Crystal, Space group, Case, Functional, Remark, Result
orthorhombic TaMo5(010) surface, "Cmmm, no. 65", film thickness 20.2 Å, PBE, -, average nearest-neighbor distance 2.717 angstrom; slab thickness between the outermost nuclei 18.00 angstrom; smallest interatomic separation 2.651 angstrom
tetragonal YSc4N5(001) surface, "I4/m, no. 87", film thickness 9.1 Å, r2SCAN, -, average nearest-neighbor distance 2.215 angstrom; slab thickness between the outermost nuclei 7.113 angstrom; smallest interatomic separation 2.189 angstrom
NbSSe, R3m, "sheet, 1 layer", PBE, doubtful, electron work function 5.86 eV
trigonal LaErO3, "P3m1, no. 156", -, MACE-MPA-0 (machine-learned potential), -, stiffness matrix element C11 182.2 GPa; stiffness matrix element C12 137.5 GPa; stiffness matrix element C13 77.56 GPa; stiffness matrix element C33 145.2 GPa; stiffness matrix element C44 52.60 GPa
orthorhombic SnSi3, "Fmm2, no. 42", -, GLLB-SC, -, calculated minimum direct energy gap 0.555 eV
trigonal PtCuAl3, "P-3m1, no. 164", -, PBEsol, -, electronic density of states near the Fermi level (within about 0.4 eV) 0.190 states/eV per atom
trigonal In6P3SbAs2, "P31m, no. 157", "C at the P position (CP), substituted fraction x = 1/9", PBEsol, -, calculated E_gap (HOMO-LUMO) 0.000 eV
hexagonal dipalladium silicide(10-10) surface, -, film thickness 22.4 Å, PBEsol, -, electronic density of states near the Fermi level (within about 0.2 eV) 0.225 states/eV per atom
PdNi, R-3m, "Co substituting for Ni, 1 in 16", PBEsol, -, electronic density of states near the Fermi level (within about 0.4 eV) 1.441 states/eV per atom; spin polarisation near the Fermi level -61.12 %; total spin moment m_s of the cell 18.11 μB; highest spin moment of any atom 2.003 μB
TaMoGe2Si2, -, "thin (100)-oriented layer, roughly 8 angstroms thick, using the ordered phase's crystallographic axes, outermost germanium atoms replaced by titanium", PBEsol, -, electronic density of states near the Fermi level (within about 0.2 eV) 0.675 states/eV per atom
HfSSe, P3m1, -, PBE+D3(BJ), -, calculated E_gap (HOMO-LUMO) 0.168 eV
W4SSe7, P3m1, "neutral W interstitial, 36-atom cell", rev-vdW-DF2, -, maximum change in position of a host atom 1.961 angstrom